DFT-r2SCAN gives BaSr2CaPd (P4/mmm) a mean Bader charge (Ba) of 0.40 e, a mean Bader charge (Sr) of 0.97 e, a mean Bader charge (Ca) of 0.81 e and a mean Bader charge (Pd) of -3.02 e.
DFT-r2SCAN gives YTiSbO$_6$ (#149) an energy above hull of 20 meV/atom, a cohesive energy of 6.00 eV/atom, a density of 5.23 g/cm³ and a formation energy with spin-orbit coupling of -2.837 eV/atom.